Simulation summary

| Crystal | Symmetry | System | Functional | Remark | Result | measured |
|---|---|---|---|---|---|---|
| Cu2GeS2Se | Imm2, #44 | - | r2SCAN+rVV10 | - | near-Fermi-level density of states (DOS, window half-width ≈ 0.4 eV) 0.078 states/eV per atom | - |
| Sc4SbS4 | C2/m, #12 | - | HSE | - | calculated band gap Eg 0.00 eV | - |
| Cr4VTe8 | P-3m1 | Br substituting for Te (4-fold site), 1 in 16 | HSE | doubtful: it includes the strain energy of another functional's geometry | substitution energy E_sub -0.66 eV | - |
| RuCo2PtAl4 | Cmmm | - | HSE | - | near-Fermi-level density of states (DOS, window half-width ≈ 0.4 eV) 0.222 states/eV per atom | - |
| Hf2Nb2C3 (001) | C2/m, #12 | 10.7 Å film | r²SCAN | - | surface energy σ 2.40 J/m² | - |
| MoTe2 | P-6m2 | sheet, 2 layers | OFR2 | - | calculated band gap Eg 1.06 eV | MoTe2 (phase not stated): optical gap = 1.1 eV (monolayer, A-exciton energy) |
| Hf3Cu (110) | P4/mmm, #123 | 8.8 Å film | rev-vdW-DF2 | doubtful | near-Fermi-level density of states (DOS, window half-width ≈ 0.2 eV) 1.239 states/eV per atom | - |
| MgV2O4 | I4_1/amd, #141 | Ta dopant on a Mg site (Ta_Mg), 1 in 4 | optB88-vdW | not the ground state; doubtful: it includes the strain energy of another functional's geometry | substitution energy E_sub 3.68 eV | - |
| AgInSeO5 | C2/c, #15 | neutral O vacancy (V_O) (3-fold site), 32-atom cell, from the pure elements | MACE-MPA-0 (machine-learned potential) | - | formation enthalpy 2.71 eV | - |
| MgBeSe2 | I-42d, #122 | - | HSE | - | calculated band gap Eg 3.65 eV | - |
| Ti2PBi | P63/mmc | (11-20) surface, 3.6 Å film | HSE | - | calculated band gap Eg 0.00 eV | - |
| NaZnSeH | R-3m, #166 | neutral Se vacancy (V_Se), 32-atom cell, from the pure elements | vdW-DF | doubtful: it includes the strain energy of another functional's geometry | formation enthalpy 3.12 eV | - |
| Ru2NiCu5 (11-20) | P3m1, #156 | 3.9 Å film | HISS | - | calculated band gap Eg 0.00 eV | - |
| BaPdCu5P2 | P4/mmm | neutral P-on-Pd antisite, 36-atom cell, from the pure elements | WC | doubtful: it includes the strain energy of another functional's geometry | formation enthalpy -0.28 eV | - |
| AlBr4 | P-1 | neutral Li interstitial, 30-atom cell | rVV10 | - | total magnetic moment per cell 1 Bohr magnetons; largest on-site spin moment 0.357 Bohr magnetons | - |
| V3Cr3W2 | R-3m, #166 | - | MS2 | doubtful: it includes the strain energy of another functional's geometry | ΔHf 0.00 eV atom⁻¹ | - |
| BaThP2O8 | C2/c, #15 | Ge dopant on a P site (Ge_P), 1 in 8 | LC-ωPBE | doubtful | calculated maximum gap around the Fermi energy 8.012 eV | - |
| Mg2TiAu3 | P4/mmm | (110) surface, 8.9 Å film | GGA-PBEsol | - | work function 4.11 eV | - |
| BaPdAlSi2 (100) | I-4m2, #119 | 8.6 Å film | HSE | doubtful | work function 3.53 eV | - |
| In3BAs2Sb2 (010) | Cm, #8 | 6.3 Å film | MACE-MPA-0+D3(BJ) (machine-learned potential) | - | surface energy σ 0.59 J/m² | - |
| chalcopyrite ZnSnP2 | I-42d | Co substituting for Sn, 1 in 8 | MGGAC | - | total magnetic moment per cell 1.014 Bohr magnetons; largest on-site spin moment 1.499 Bohr magnetons | - |
| nickel disilicide | I4/mmm, #139 | under -0.75% of biaxial strain in the (001) plane | LAK | - | near-Fermi-level density of states (DOS, window half-width ≈ 0.4 eV) 0.262 states/eV per atom | - |
| Cs2TeCl4I2 | I4/mmm | (101) surface, 12.5 Å film | HSE | - | E_vac − E_CBM 3.47 eV | - |
| K3F2Br (100) | Immm, #71 | 4.3 Å film | r²SCAN | - | calculated band gap Eg 4.82 eV | - |
| LiLaAu2Zn2 | C2/m, #12 | - | r²SCAN | - | unit-cell parameter a 7.803 Å; b 4.503 Å; lattice parameter c 6.766 Å; ρ 9.367 g/cm3; mean nearest-neighbour (NN) spacing 2.758 Å; average bond length from Li to its 12 closest atoms 2.921 Å | - |
| La2Ni4Sb2CN | C2/m | - | HSE03 | - | volume per atom 16.5 A^3/atom | - |
| Y2ZrN3 | P-3m1 | - | r²SCAN | - | calculated band gap Eg 0.00 eV | - |
| Mg2RuH6 | Fm-3m | (111) surface, 7.6 Å film | r²SCAN | - | ionization potential 5.45 eV | - |
| PtPd | P-6m2 | (11-20) surface, 9.5 Å film | HSE | - | work function 5.22 eV | - |
| NiRh7Pd2 | C2 | - | MACE-MPA-0 (machine-learned potential) | - | bulk modulus B0 235 GPa | - |
| RuSn2 | I4/mcm, #140 | Rh dopant on a Ru site (Rh_Ru), 1 in 8 | HSE | - | substitution energy E_sub -1.05 eV | - |
| BaYZn2Ge2 | P-3m1, #164 | - | optPBE-vdW | doubtful: it includes the strain energy of another functional's geometry | ΔHf -0.59 eV atom⁻¹ | - |